LaCuSn [P63/mmc] was studied in r2SCAN, where its formation energy equals -0.7 eV per atom.

InGaF6 [R-3] was studied in r2SCAN, where its formation energy equals -2.9 eV per atom.

tetragonal K2AlF5 [P4/mmm] was studied in HSE06, where its formation energy equals -3.4 eV per atom.

hexagonal Ba3Al5 [P6_3/mmc] was studied in r2SCAN, where its formation energy equals -0.3 eV per atom.

tetragonal CsZn4P3 [P4/mmm] was studied in r2SCAN, where its formation energy equals -0.4 eV per atom.

trigonal LiBiSe2 [P-3m1] was studied in r2SCANh, where its formation energy equals -0.8 eV per atom.

Within r2SCAN, monoclinic KCuIO5 [C2/c] is found to have a formation energy of -0.8 eV per atom.

Within r2SCAN, orthorhombic TiV2Mo3B4 [Amm2] is found to have a formation energy of -0.7 eV per atom.